According to r²SCAN+D3(BJ), Ta3TeS (Cmcm, orthorhombic) has a mean distance from S to its 5 nearest neighbours of 2.554 Å.